DFT results

Measurements on unstrained CuAlS2 (I-42d) find a hole mass of 1.1 m_e (single crystal, heavy holes, topmost valence band V1, from exciton translation mass 1.0-1.3, exciton reflectivity analysis). When chalcopyrite copper aluminum sulfide (+4.5% [100]/[001] shear strain) is calculated with DFT-PBEsol, the harmonic mean of the directional hole effective masses is 0.660 m_0, the strain-induced change in total energy is 5.606 meV per atom and the τ is 2.197 GPa.
We ran DFT-HSE06 on orthorhombic scandium indium aluminum nitride ScIn₃AlN₅ in Imm2 ((001) biaxial strain, ε = +2%) and found that its unit-cell edge length a is 3.500 angstrom, its b-axis length is 3.498 angstrom, its unit-cell edge length c is 23.27 angstrom, its density is 5.670 g/cm³, its average nearest-neighbour interatomic distance is 2.084 angstrom and its shortest bond length from N to its first coordination sphere is 1.957 angstrom.
We ran PET-MAD-S 1.6 (machine-learned potential) on orthorhombic Ag₂RaSiSe₄ in I222 (remark: doubtful: it relaxed to a cell whose proportions differ from the given one's by over 8%) and found that its E_f is -0.90 eV/atom.
We ran PET-OMAD-S (machine-learned potential) on MAX-phase niobium gallium carbide (+1% uniaxial deformation along [0001]) and found that its strain-induced change in total energy is 0.801 meV per atom and its uniaxial stress (+ tensile, − compressive) is 1.859 GPa.
We ran DFT-r2SCAN on tetragonal In₅P₄Sb in I4̄m2 (-0.75% uniaxial deformation along [001]) and found that its strain-induced change in total energy is 0.267 meV per atom and its uniaxial stress (+ tensile, − compressive) is -0.406 GPa.
We ran vdW-DF3-opt1 on Ta2Si in I4/mcm and found that its electronic density of states near the Fermi level (within about 0.2 eV) is 0.581 states/eV per atom.
We ran mBEEF on cubic intermetallic CoCu in Pm3̄m (remark: doubtful: the cell isn't fully relaxed) and found that its E_f is 0.29 eV/atom.
We ran r2SCAN+D3(BJ) on orthorhombic ScSeCl in Pmmn and found that its volume per atom is 24.6 Å³/atom.
We ran vdW-DF2 on orthorhombic intermetallic PdNiAuIn in Pmmm and found that its volume per atom is 17.9 Å³/atom.
When tetragonal intermetallic MnRh₂Cd₄ in P4/mmm (fixed MnRh₂Ga₄ cell) is calculated with DFT-HSE06, the calculated E_gap is 0.00 eV.
We ran DFT-HSE06 on monoclinic HgPbSrO₂Cl₂ in Cm (fixed BaPbHgO₂Cl₂ cell) and found that its average nearest-neighbour interatomic distance is 2.439 angstrom and its average nearest-neighbor distance at the 3-coordinate Sr site is 2.564 angstrom.
When orthorhombic Ba₂ZnAsBi in Cmc2₁ is calculated with DFT-PBEsol, the calculated E_gap is 0.00 eV.